wurtzite AlN (P63mc), S on N's site next to a vacancy of Al, charge -1, spin 1/2, about C1 symmetry, nucleus: Al with 4 N at 1.87 to 1.90 Å, 1.87 Å from the atom with the most spin | PBEsol on HSE06 geometries (remark: the isotropic part lacks core polarization) | isotropic ²⁷Al hyperfine coupling a -23.4 MHz | axial ²⁷Al hyperfine coupling b (A∥ = a + 2b) 0.96 MHz